Computed values

Within rev-vdW-DF2, Al(CH₂CHCH₂)(N(CH₃)₂)2 on the Al/Co-terminated CoAl(110) surface (remark: the program warned about an electronic state) is found to have a nearest surface Co distance from adsorbate Al of 2.34 Å, a shortest Al_ads–Al_surf distance of 2.88 Å, a nearest surface Co distance from adsorbate C of 2.05 Å, a nearest surface Al distance from adsorbate C of 2.36 Å, a nearest surface Al distance from adsorbate N of 2.08 Å and a d_C–H of the adsorbed species of 1.16 Å.